Computed values

formula & space group & case & theory & density of states within about 0.4 eV of the Fermi level [states/eV per atom] \\
\hline
trigonal InAl$_{5}$N$_{5}$As & No. 156 & silicon-on-nitrogen substitution (site 1 of 5), 1 in every 15 substituted & HISS & 0.040 \\